| crystal | case | theory | remark | s-projected atomic spin population (PAW sphere) [electrons] | α minus β p-electron population in the atom's PAW sphere [electrons] | d-projected spin population within the atomic PAW sphere [electrons] |
|---|---|---|---|---|---|---|
| InGaZnO4 (amorphous) | Ga atom (neighbours O at 1.86, 1.92, 1.96 and 1.98 Å; nearest metal Zn at 2.71 Å; 1.91 Å from the defect) with the most spin in its sphere at an O vacancy (charge +1; the missing O was bonded to 1 In, 1 Ga and 2 Zn; nearest metals Zn at 1.6 Å, Ga at 1.9 Å, Zn at 2.3 Å, In at 3.0 Å and Ga at 3.2 Å) | HSE06 on r2SCAN geometries | a learned potential made the glass; the structure isn't a minimum in HSE06; this form is never the stable one in HSE06 | 0.064 | 0.084 | 0.015 |